Simulation summary

Q: What does the learned potential PET-MAD, at its own relaxed structure and not DFT's give for NbZrF6 (Fm-3m)?
A: The MLIP-relaxed volume is 18.06 Å³/atom, the E_form (relaxed and evaluated with an ML potential) is -3.208 eV/atom and the energy above hull (E_hull) from relaxation with only a machine learning interatomic potential is 385 meV atom⁻¹.

Q: What does a learned potential, which relaxed it where DFT didn't give for Nb2Ti7C6 (R-3)?
A: The MLIP-relaxed volume is 12.18 Å³/atom, the E_form (relaxed and evaluated with an ML potential) is -0.748 eV/atom and the energy above hull (E_hull) from relaxation with only a machine learning interatomic potential is 51 meV atom⁻¹.

Q: What does a learned potential, which relaxed it where DFT didn't give for Cd6Mg2Tm (P6/mmm)?
A: The MLIP-relaxed volume is 22.07 Å³/atom, the E_form (relaxed and evaluated with an ML potential) is -0.124 eV/atom and the energy above hull (E_hull) from relaxation with only a machine learning interatomic potential is 47 meV atom⁻¹.

Task: estimate the a learned potential, which relaxed it where DFT didn't result for CrCo2O6 (P-31m).
Answer: MLIP-relaxed volume 9.91 Å³/atom, E_form (relaxed and evaluated with an ML potential) -1.199 eV/atom and energy above hull (E_hull) from relaxation with only a machine learning interatomic potential 209 meV atom⁻¹

Q: What does a learned potential, which relaxed it where DFT didn't give for Ta4Ti6N5 (Amm2)?
A: The MLIP-relaxed volume is 12.51 Å³/atom, the E_form (relaxed and evaluated with an ML potential) is -1.170 eV/atom and the energy above hull (E_hull) from relaxation with only a machine learning interatomic potential is 84 meV atom⁻¹.

Task: estimate the a learned potential, which relaxed it where DFT didn't result for Ti3ScS6 (P-1).
Answer: MLIP-relaxed volume 18.04 Å³/atom, E_form (relaxed and evaluated with an ML potential) -1.672 eV/atom and energy above hull (E_hull) from relaxation with only a machine learning interatomic potential 54 meV atom⁻¹

Q: What does the learned potential PET-MAD, at its own relaxed structure and not DFT's give for ThAl2SrO6 (P4/mmm)?
A: The MLIP-relaxed volume is 10.72 Å³/atom, the E_form (relaxed and evaluated with an ML potential) is -3.591 eV/atom and the energy above hull (E_hull) from relaxation with only a machine learning interatomic potential is -10 meV atom⁻¹.

Q: What does the learned potential PET-OMATPES, at its own relaxed structure and not DFT's give for Be2EuB2O6 (P-1)?
A: The MLIP-relaxed volume is 10.23 Å³/atom, the E_form (relaxed and evaluated with an ML potential) is -2.873 eV/atom and the energy above hull (E_hull) from relaxation with only a machine learning interatomic potential is 46 meV atom⁻¹.

Task: estimate the a learned potential, which relaxed it where DFT didn't result for IrBC3N3 (C2/m).
Answer: MLIP-relaxed volume 13.05 Å³/atom, E_form (relaxed and evaluated with an ML potential) 0.199 eV/atom and energy above hull (E_hull) from relaxation with only a machine learning interatomic potential 543 meV atom⁻¹

Task: estimate the the learned potential PET-OMATPES, at its own relaxed structure and not DFT's result for VSiP (Pnma).
Answer: MLIP-relaxed volume 13.07 Å³/atom, E_form (relaxed and evaluated with an ML potential) -0.501 eV/atom and energy above hull (E_hull) from relaxation with only a machine learning interatomic potential 86 meV atom⁻¹

Task: estimate the the learned potential PET-OMATPES, at its own relaxed structure and not DFT's result for EuO3H4Cl (P2_1/m).
Answer: MLIP-relaxed volume 11.12 Å³/atom, E_form (relaxed and evaluated with an ML potential) -1.661 eV/atom and energy above hull (E_hull) from relaxation with only a machine learning interatomic potential 25 meV atom⁻¹

Task: estimate the a learned potential, which relaxed it where DFT didn't result for Li4FePd5 (P-6m2).
Answer: MLIP-relaxed volume 13.52 Å³/atom, E_form (relaxed and evaluated with an ML potential) -0.324 eV/atom and energy above hull (E_hull) from relaxation with only a machine learning interatomic potential 38 meV atom⁻¹

Task: estimate the a learned potential, which relaxed it where DFT didn't result for Cr2TeSeBr (Pnma).
Answer: MLIP-relaxed volume 23.31 Å³/atom, E_form (relaxed and evaluated with an ML potential) -0.583 eV/atom and energy above hull (E_hull) from relaxation with only a machine learning interatomic potential 66 meV atom⁻¹

Q: What does a learned potential, which relaxed it where DFT didn't give for Na6Mn5Te6Se2 (C2)?
A: The MLIP-relaxed volume is 30.21 Å³/atom, the E_form (relaxed and evaluated with an ML potential) is -0.858 eV/atom and the energy above hull (E_hull) from relaxation with only a machine learning interatomic potential is 61 meV atom⁻¹.

Task: estimate the the learned potential PET-OMATPES, at its own relaxed structure and not DFT's result for CrFePb2O6 (R3).
Answer: MLIP-relaxed volume 12.01 Å³/atom, E_form (relaxed and evaluated with an ML potential) -1.540 eV/atom and energy above hull (E_hull) from relaxation with only a machine learning interatomic potential 105 meV atom⁻¹

Task: estimate the a learned potential, which relaxed it where DFT didn't result for IrScH (P4/mmm).
Answer: MLIP-relaxed volume 11.74 Å³/atom, E_form (relaxed and evaluated with an ML potential) -0.733 eV/atom and energy above hull (E_hull) from relaxation with only a machine learning interatomic potential 75 meV atom⁻¹